According to r2SCAN meta-GGA, V$_{Ge}^{0}$ (next to 5 Ge and 5 Mo) in TaMo$_{3}$Ge$_{7}$Si (Pm, No. 6) (24-atom simulation cell) has an avg. 1NN radial relaxation around the defect (+ outward, − inward) of 0.000 Å and a max. displacement of host atoms of 0.091 Å.
According to r2SCAN meta-GGA, Fe$_{Si}^{0}$ in Zr$_{3}$FeAl$_{3}$Si$_{2}$ (P31m, No. 157) (27-atom simulation cell) has a density of states N(E) averaged over approximately E$_{F}$ ± 0.4 eV of 0.430 states/eV per atom.
At the rMS-RPBEl level, Sb substituting for Al (site 1 of 3) in MnAl6 (Cmcm) (1 in 24) shows a density of states N(E) averaged over approximately E$_{F}$ ± 0.4 eV of 0.292 states/eV per atom.
At the rev-vdW-DF2 level, PbZnO$_{2}$ (P4mm, No. 99) shows a formation energy per atom of -1.20 eV per atom.
At the DFT-LDA level, Hg$_{In}$ (site 1 of 4) in In$_{4}$Al$_{3}$P$_{6}$As (R3m, No. 160) (1-in-12 replacement) (remark: doubtful: it includes the strain energy of another functional's geometry) shows a substitution energy E$_{sub}$ of 1.12 eV.
At the BLYP level, Ga$_{Si}$ in cubic barium disilicide (1-in-16 replacement) shows a computed energy gap between occupied and unoccupied states of 0.000 eV.
According to DFT-LDA, the (001) facet of V$_{5}$Se$_{2}$S$_{2}$ (C2/m, No. 12) (film 19.3 angstroms in thickness) has a work function Φ of 3.96 eV.
At the SevenNet-0 (machine-learned potential) level, Hg$_{Al}$ in L21 TiCu$_{2}$Al (1-in-8 replacement) shows a substitution energy E$_{sub}$ of 0.99 eV.